Computed values

According to HSE06 on r²SCAN geometries, a Ga atom (bonded to 4 O; 2.86 Å from the defect) at an O vacancy holding two H (charge +2; as one H on metal and a hydroxyl; the missing O was bonded to 2 Ga and 1 Zn; nearest metals Ga at 1.8 Å, Zn at 2.2 Å, Ga at 2.9 Å, Zn at 3.1 Å and Ga at 3.2 Å) in amorphous Ga-Zn oxide (Ga:Zn = 1:1) (remark: such values missed their lab check; a learned potential made the glass) has a quadrupole interaction constant C_Q of the ⁷¹Ga nucleus of -27.0 MHz.
At the r2SCAN level, a Ga atom (bonded to 4 O; to 5 O without the defect; 2.28 Å from the defect) at an O vacancy (charge +2; the missing O was bonded to 2 Ga and 1 Zn; nearest metals Ga at 2.3 Å, Zn at 2.3 Å, Ga at 2.4 Å, Ga at 3.1 Å and Ga at 3.4 Å) in amorphous oxide of Ga and Zn in the atomic ratio 2:1 (remark: such values missed their lab check; a learned potential made the glass) shows a quadrupole interaction constant C_Q of the ⁷¹Ga nucleus of -19.7 MHz and a quadrupolar asymmetry of 0.75.
According to r2SCAN, a Ga atom (bonded to 6 O; 2.57 Å from the defect) at interstitial H (charge -1; as a hydroxyl; nearest metals Ga at 2.5 Å, Ga at 2.6 Å, In at 2.9 Å, In at 3.1 Å and Ga at 3.3 Å) in amorphous In-Ga oxide (In:Ga = 1:2) (remark: such values missed their lab check; a learned potential made the glass; it may ionize in a larger cell; metals trap two of the electrons, and in HSE06 such forms are almost never as stable as charge +1) has a quadrupole interaction constant C_Q of the ⁷¹Ga nucleus of -11.7 MHz and a quadrupolar asymmetry of 0.76.
At the LAK on r²SCAN geometries level, a Ga atom (bonded to 4 O at 1.83 to 1.88 Å) in amorphous In-Ga-Zn oxide (In:Ga:Zn = 1:4:1) (defect-free, quenched sample 3) (remark: such values missed their lab check; a learned potential made the glass) shows a quadrupole interaction constant C_Q of the ⁷¹Ga nucleus of 26.7 MHz.
According to r²SCAN with semicore states, a Ga atom (bonded to 4 O at 1.82 to 1.88 Å) (the higher in coupling of 2 such) in amorphous InGaZnO4 cooled from the melt at 3 K/ps (quenched sample no. 6, free of defects) (remark: such values missed their lab check; a learned potential made the glass) has a quadrupole interaction constant C_Q of the ⁷¹Ga nucleus of 24.8 MHz.
At the r²SCAN with semicore states level, a Ga atom (bonded to 5 O at 1.86 to 2.09 Å) in amorphous In-Ga oxide (In:Ga = 1:5) (defect-free, quenched sample 4) (remark: such values missed their lab check; a learned potential made the glass) shows a quadrupole interaction constant C_Q of the ⁷¹Ga nucleus of -14.7 MHz.
According to r2SCAN, a Ga atom (neighbours O at 1.88, 1.90 and 1.90 Å; H at 1.53 Å; nearest metal Ga at 3.06 Å; 1.53 Å from the defect) at interstitial H (charge -1; as H on metal; nearest metals Ga at 1.5 Å, Ga at 2.4 Å, Ga at 2.8 Å, Ga at 3.1 Å and Ga at 3.3 Å) in amorphous 2:3:1 indium-gallium-zinc oxide (remark: such values missed their lab check; a learned potential made the glass; usually not the lowest form at this charge; includes a lasting rearrangement of the glass) has a quadrupole interaction constant C_Q of the ⁷¹Ga nucleus of -35.5 MHz and a quadrupolar asymmetry of 0.43.
At the r2SCAN level, a Ga atom (bonded to 4 O; 3.12 Å from the defect) (the lower in coupling of 2 such) at an O vacancy holding one H (charge -1; as H on metal; the missing O was bonded to 2 Ga and 1 Zn; nearest metals Ga at 1.6 Å, Ga at 1.6 Å, Zn at 2.3 Å, Ga at 2.9 Å and Ga at 3.1 Å) in amorphous Ga-Zn oxide (Ga:Zn = 5:1) (remark: such values missed their lab check; a learned potential made the glass; metals trap two of the electrons) shows a quadrupole interaction constant C_Q of the ⁷¹Ga nucleus of -10.4 MHz and a quadrupolar asymmetry of 0.38.
According to r²SCAN with semicore states, a Ga atom (bonded to 4 O at 1.84 to 1.91 Å) in amorphous 3:2:1 indium-gallium-zinc oxide (quenched sample no. 5, free of defects) (remark: such values missed their lab check; a learned potential made the glass) has a quadrupole interaction constant C_Q of the ⁷¹Ga nucleus of 16.6 MHz.
At the r2SCAN level, a Ga atom (neighbours O at 1.87, 1.90, 1.93 and 2.06 Å; H at 1.75 Å; nearest metal In at 3.17 Å; 1.75 Å from the defect) at an O vacancy holding two H (charge +2; as one H on metal and a hydroxyl; the missing O was bonded to 1 In and 2 Ga; nearest metals Ga at 1.8 Å, Ga at 2.0 Å, In at 2.6 Å, In at 3.3 Å and In at 3.3 Å) in amorphous In-Ga oxide (In:Ga = 2:1) (remark: such values missed their lab check; a learned potential made the glass; includes a lasting rearrangement of the glass) shows a quadrupole interaction constant C_Q of the ⁷¹Ga nucleus of 23.4 MHz and a quadrupolar asymmetry of 0.63.
At the r2SCAN level, a Ga atom (bonded to 6 O; 3.90 Å from the defect) at an O vacancy (charge +2; the missing O was bonded to 3 Ga; nearest metals Ga at 2.1 Å, Ga at 2.2 Å, Ga at 3.0 Å, Ga at 3.1 Å and Ga at 3.3 Å) in amorphous Ga2O3 (a-Ga2O3) (remark: such values missed their lab check; a learned potential made the glass) shows a quadrupole interaction constant C_Q of the ⁷¹Ga nucleus of 9.1 MHz and a quadrupolar asymmetry of 0.63.
At the HSE06 on r²SCAN geometries level, a Ga atom (bonded to 4 O; 3.93 Å from the defect) at an O vacancy (charge 0; the missing O was bonded to 3 In and 1 Ga; nearest metals Ga at 1.6 Å, In at 2.1 Å, In at 2.6 Å, In at 2.6 Å and Ga at 3.6 Å) in amorphous In-Ga oxide (In:Ga = 1:1) (remark: such values missed their lab check; a learned potential made the glass) shows a quadrupole interaction constant C_Q of the ⁷¹Ga nucleus of 20.8 MHz.